1. amorphous Ga-Zn-O with Ga:Zn = 1:1, O atom (neighbours Ga at 1.94 Å (which has 4 O), Zn at 2.01 Å (4 O), Zn at 2.04 Å (4 O), Ga at 2.14 Å (4 O); 2.61 Å from the defect) at an O vacancy (charge 0; the missing O was bonded to 3 Ga; nearest metals Ga at 1.6 Å, Ga at 1.7 Å, Ga at 2.4 Å, Zn at 3.0 Å and Zn at 3.4 Å): LAK with a full core hole on r2SCAN geometries (remark: such values missed their lab check; a learned potential made the glass) shift of the onset of the O K-edge absorption (relative to the same atom without the defect) -0.14 eV, shift of the centroid of the O K-edge absorption (relative to the same atom without the defect) -0.15 eV
2. a-In–Ga–Zn–O with cation ratio In:Ga:Zn = 1:3:6, O atom (neighbours Zn at 1.94 Å (which has 3 O), Ga at 1.94 Å (4 O), Ga at 1.97 Å (4 O), Zn at 2.37 Å (4 O); 2.0 Å from the defect) at an O vacancy (charge +2; the missing O was bonded to 2 Ga and 1 Zn; nearest metals Ga at 1.6 Å, Ga at 2.0 Å, Zn at 2.4 Å, Ga at 3.3 Å and Zn at 3.3 Å): LAK with a full core hole on r2SCAN geometries (remark: such values missed their lab check; a learned potential made the glass; includes a lasting rearrangement of the glass) shift of the onset of the O K-edge absorption (relative to the same atom without the defect) 0.13 eV, shift of the centroid of the O K-edge absorption (relative to the same atom without the defect) -0.76 eV
3. amorphous Ga-Zn-O with Ga:Zn = 5:1, O atom (neighbours Ga at 1.82 Å (which has 4 O), Zn at 1.95 Å (4 O), Ga at 2.01 Å (4 O); 2.88 Å from the defect) at an O vacancy (charge 0; the missing O was bonded to 3 Ga; nearest metals Ga at 1.5 Å, Ga at 1.5 Å, Ga at 2.0 Å, Ga at 3.2 Å and Zn at 3.3 Å): r2SCAN with a full core hole (remark: such values missed their lab check; a learned potential made the glass) shift of the onset of the O K-edge absorption (relative to the same atom without the defect) -1.04 eV, shift of the centroid of the O K-edge absorption (relative to the same atom without the defect) -0.20 eV
4. amorphous Ga-Zn-O with Ga:Zn = 2:1, O atom (neighbours Ga at 1.84 Å (which has 3 O), Zn at 1.86 Å (3 O), Zn at 1.93 Å (4 O); 2.34 Å from the defect) at an O vacancy (charge 0; the missing O was bonded to 2 Ga and 1 Zn; nearest metals Ga at 1.5 Å, Ga at 1.6 Å, Zn at 2.4 Å, Zn at 3.1 Å and Ga at 3.2 Å): LAK with a full core hole on r2SCAN geometries (remark: such values missed their lab check; a learned potential made the glass) shift of the onset of the O K-edge absorption (relative to the same atom without the defect) -0.19 eV, shift of the centroid of the O K-edge absorption (relative to the same atom without the defect) -0.02 eV